Rh(CH$_{3}$CH(CH$_{2}$)CH$_{3}$)(PF$_{3}$)$_{2}$ adsorbed on the Al/Rh-terminated RhAl(110) surface by rev-vdW-DF2 (remark: this method missed its lab check) => formation energy relative to Rh(s), CH$_{4}$(g), HF(g), PH$_{3}$(g) and H$_{2}$(g) -2.62 eV
α-cristobalite SiO2(101) with 4.9 single silanols per nm², surface Si atom (bonded to 3 O, and to Si of the adsorbate; 1.7 Å below the adsorbate-free surface's top heavy atom) beside reacted SiF2 (turned into F2HOSi (with OH from the slab, on Si)), coverage 0.61 per nm² by PBEsol ΔSCF on r²SCAN+rVV10 geometries (remark: its lab check passed, but had no case like this; other products may be lower) => Si 2p3/2 core-electron binding energy (CEBE) from the adsorbate-free substrate's vacuum level on a scale anchored to one measured line 107.90 eV, binding energy offset of the silicon 2p3/2 photoemission peak from the substrate's own peak -0.50 eV
CH$_{3}$C(C)O(ads) → CH$_{3}$CO(ads) + C(ads) on Rh(111) by optB88-vdW//rev-vdW-DF2 (remark: not checked against measurements) => reaction energy for separately adsorbed reactants and products -0.11 eV
pair of neutral Zn and Pd atoms in vacuum, energies in the center-of-mass system, collision at zero impact parameter, lowest state found by scalar-relativistic Hartree-Fock (remark: not checked against measurements) => minimum interatomic separation R$_{min}$ in a collision at 1 eV 1.991 angstrom, minimum interatomic separation R$_{min}$ in a collision at 3 eV 1.822 angstrom, minimum interatomic separation R$_{min}$ in a collision at 10 eV 1.592 angstrom, minimum interatomic separation R$_{min}$ in a collision at 30 eV 1.361 angstrom, minimum interatomic separation R$_{min}$ in a collision at 100 eV 1.090 angstrom, minimum interatomic separation R$_{min}$ in a collision at 300 eV 0.845 angstrom
amorphous InGaZnO4 of low density (4.75 g/cm³), Zn atom (bonded to 4 O at 1.92 to 2.14 Å), defect-free, quenched sample 5 by DFT-r2SCAN (remark: such values missed their lab check; a learned potential made the glass) => ⁶⁷Zn quadrupole coupling constant (C_Q) 23.0 MHz, η (EFG) 0.24
Ru(0001)-(1×1)-H with H in all fcc hollows, N atom (bonded to H, and to 3 Ru of the surface) of intact adsorbed NH, at a coverage of 0.99/nm² by r²SCAN ΔSCF on r²SCAN+rVV10 geometries (remark: at best metastable, as a reacted form is lower; a bond of the surface opens) => N 1s BE (vs. E$_{F}$, one-point calibration to experiment) 397.41 eV
a single Ag adatom on bare monoclinic HfO2(-111), unreacted with the surface by r²SCAN+rVV10 (remark: this method missed its lab check) => energy gain on adsorption of an isolated atom, E(slab) + E(free atom) − E(adatom/slab) 0.98 eV
Si-terminated IrSi(011) slab with As substituted at one Si site 2.7 Å below the surface, b < a < c setting by RPBE on rescaled rev-vdW-DF2 geometries (remark: the same calculation in rev-vdW-DF2 missed its lab check on pure metals; reference state: a whole plane shifted sideways, so it may depend on the slab's size) => E$_{segr}$ from a like site at 4.5 Å depth to this site (negative if exothermic) 0.24 eV